## Ca2V2O7 (space group P-1), electrons
r2SCAN + SOC results
remark: The electrons are so heavy that they may hop rather than move in bands, which the calculation assumes
thermopower at 900 K for a doping level of 1e+18 cm⁻³: -880 μV K⁻¹
thermopower at 900 K for a doping level of 1e+19 cm⁻³: -681 μV K⁻¹
thermopower at 900 K for a doping level of 1e+20 cm⁻³: -483 μV K⁻¹
thermopower at 900 K for a doping level of 1e+21 cm⁻³: -285 μV K⁻¹

## potassium gallium disulfide (space group C2/c, no. 15)
DFT-r2SCAN results
remark: without LO-TO splitting
highest-frequency Γ mode without LO–TO splitting: 394 1/cm

## Ag3CrO4F (space group P-43m, no. 215), n-type conduction
r2SCAN + SOC results
remark: The undoped crystal's own electrons and holes change the coefficient by 10 μV/K or more up to 10¹⁸ per cm³ at 900 K, and the second set's often at heavier doping and lower temperature too. Those values hang on the gap, and on giving electrons and holes the same relaxation time. r2SCAN usually makes a gap too narrow. HSE06 gives these bands a gap of 2.45 eV
maximum S²σ/τ at 300 K: 13 ×10¹⁰ W/(m K² s)
maximum S²σ/τ at 600 K: 32 ×10¹⁰ W/(m K² s)
maximum S²σ/τ at 900 K: 42 ×10¹⁰ W/(m K² s)

## Ca2PtO4 (space group Pbam, no. 55)
r2SCAN + SOC results
remark: The undoped crystal's own electrons and holes change the coefficient by 10 μV/K or more up to 10¹⁸ per cm³ at 900 K, and the second set's often at heavier doping and lower temperature too. Those values hang on the gap, and on giving electrons and holes the same relaxation time. r2SCAN usually makes a gap too narrow. HSE06 gives these bands a gap of 2.85 eV
intrinsic conductivity per unit relaxation time (σ/τ) at T = 900 K: 0.0020 ×10¹⁸ per Ω m s